Calculated properties

Ca₃Mg₇In₄ [P1̄, triclinic], neutral Hᵢ, supercell of 28 atoms; vdW-DF; density of states within about 0.4 eV of the Fermi level: 0.448 states/eV per atom
Ag₈As [I4/mmm, tetragonal]; GGA-PBEsol; density of states within about 0.4 eV of the Fermi level: 0.302 states/eV per atom
TiMo₇N₈ [P6̄m2, hexagonal], Sb_Mo (site 3 of 4), doped with 14.3% antimony; r²SCAN; density of states within about 0.4 eV of the Fermi level: 0.338 states/eV per atom
Ti₃Ni₄ [R3̄, rhombohedral], Rh_Ni (14-fold site), on 1 of 16 sublattice sites; r²SCAN; density of states within about 0.4 eV of the Fermi level: 0.748 states/eV per atom
TaRu₃B [Pm3̄m, cubic], neutral V_Ta, supercell of 35 atoms; HSE12s; density of states within about 0.4 eV of the Fermi level: 0.292 states/eV per atom
La₂Rh₅B₄ [Fmmm, orthorhombic]; BEEF-vdW; density of states within about 0.4 eV of the Fermi level: 0.367 states/eV per atom
Ti₂Ge [P4/nmm, tetragonal], neutral V_Ti (8-fold site), supercell of 24 atoms; r²SCAN; density of states within about 0.4 eV of the Fermi level: 0.852 states/eV per atom
Zr5Co2Ga [I4/mcm]; vdW-DF-C09; density of states within about 0.4 eV of the Fermi level: 1.169 states/eV per atom
PdAgTl2Cl6 [I4/m]; r²SCAN; density of states within about 0.4 eV of the Fermi level: 0.228 states/eV per atom
Pt₅In₃ [Pbam, orthorhombic]; HSE06; density of states within about 0.4 eV of the Fermi level: 0.256 states/eV per atom
Cr3CoTe8 [C2/m]; HSE06; density of states within about 0.4 eV of the Fermi level: 0.379 states/eV per atom; spin polarisation near the Fermi level: 2.69 %; largest spin moment on one atom: 3.246 μB
B8 AlAs, Zr_Al, on 1 of 18 sublattice sites; r²SCAN (remark: doubtful); density of states within about 0.4 eV of the Fermi level: 0.122 states/eV per atom
Ta₄Nb₂C₃ [P3m1, trigonal], neutral V_Nb (site 2 of 2), supercell of 36 atoms; SCAN+rVV10; density of states within about 0.4 eV of the Fermi level: 0.353 states/eV per atom
ZnGeH6 [R-3]; r²SCAN; density of states within about 0.4 eV of the Fermi level: 0.091 states/eV per atom
CuTiZrS₄ [Imma, orthorhombic], neutral V_Cu, supercell of 28 atoms; r²SCAN; density of states within about 0.4 eV of the Fermi level: 0.442 states/eV per atom
Nb₃Ru₄Al [P4/mmm, tetragonal], neutral Al_Nb (14-fold site), supercell of 32 atoms; HSE06; density of states within about 0.4 eV of the Fermi level: 0.528 states/eV per atom
Ca₃Pd₂Ag [P4/mmm, tetragonal], Mg_Ag, on 1 of 4 sublattice sites; HISS; density of states within about 0.4 eV of the Fermi level: 0.322 states/eV per atom
SrIrO₄ [C2/c, monoclinic]; r²SCAN; density of states within about 0.4 eV of the Fermi level: 0.717 states/eV per atom
α-Ti₂O₃, Cd_Ti, on 1 of 16 sublattice sites; optB86b-vdW+U; density of states within about 0.4 eV of the Fermi level: 0.344 states/eV per atom
tetragonal GeP, neutral Hᵢ, supercell of 32 atoms; GGA-PBEsol; density of states within about 0.4 eV of the Fermi level: 0.252 states/eV per atom
In₂Al₃O₈ [C2/m, monoclinic]; r²SCAN; density of states within about 0.4 eV of the Fermi level: 0.536 states/eV per atom
Au₃CuIn [P2₁/c, monoclinic]; GGA-PBEsol; density of states within about 0.4 eV of the Fermi level: 0.279 states/eV per atom
Ti₂ZnAl [P4/mmm, tetragonal]; HISS; density of states within about 0.4 eV of the Fermi level: 0.635 states/eV per atom
RuCoNi [I4mm], Cu substituting for Ni, 1 in 9; r²SCAN; density of states within about 0.4 eV of the Fermi level: 1.120 states/eV per atom; spin polarisation near the Fermi level: -19.32 %; net spin moment of the cell: 28.91 μB; largest spin moment on one atom: 2.011 μB
HfMoFe₄ [F4̄3m, cubic]; MS0 (remark: doubtful); density of states within about 0.4 eV of the Fermi level: 0.914 states/eV per atom; spin polarisation near the Fermi level: -2.91 %; largest spin moment on one atom: 1.716 μB
ZrSe₃ [P2₁/m, monoclinic], Fe_Zr, on 1 of 8 sublattice sites; rVV10; density of states within about 0.4 eV of the Fermi level: 0.226 states/eV per atom; spin polarisation near the Fermi level: -12.41 %; net spin moment of the cell: 3.964 μB; largest spin moment on one atom: 3.027 μB
Pd3In2S2 [R-3m]; AM05; density of states within about 0.4 eV of the Fermi level: 0.441 states/eV per atom
Ta₂Cu₃ [I4/mmm, tetragonal]; r²SCAN; density of states within about 0.4 eV of the Fermi level: 0.744 states/eV per atom
TaWC [P3̄m1, trigonal], neutral V_C (next to 6 Ta), supercell of 48 atoms; HSE12s; density of states within about 0.4 eV of the Fermi level: 0.347 states/eV per atom
Ti3AlC [C2/m], Au substituting for Ti, 1 in 21; r2SCAN+D3(BJ)+SOC; density of states within about 0.4 eV of the Fermi level: 0.641 states/eV per atom
TiCuAl2 [R-3m], Ni substituting for Cu (next to 6 Cu and 6 Ti), 1 in 8; r²SCAN (remark: doubtful: the average over energy may be far from the value at the Fermi level itself, and can even change the other way); density of states within about 0.4 eV of the Fermi level: 0.691 states/eV per atom
Zr₅TiN₆ [P3̄m1, trigonal], neutral V_N (site 1 of 3), supercell of 36 atoms; r2SCAN+D3(BJ)-ATM; density of states within about 0.4 eV of the Fermi level: 0.352 states/eV per atom